Simulation summary

## bare W(110) versus amorphous Si3N4 with 4.3 NH2 and 4.3 NH per nm², initial uptake of HfI4 after the inhibitor butanal (100 Pa; a layer with a one-molecule gap in each cell wherever it stays), precursor pressure at the surface 10 Pa
transition-state theory on optB88-vdW//r²SCAN+rVV10 (no better than guessing on published processes) results
remark: r2SCAN+rVV10 missed its lab check on sticking probabilities; first steps on ideal surfaces, not a film's selectivity; one patch of a glass that a learned potential made; the slab has a lower form; this approach missed its lab check on selectivity; uptake on Si3N4 may be too high; uptake on W(110) may be too low
lg of the substrate-to-substrate uptake rate ratio, W(110) divided by Si3N4, T = 150 °C: 0.0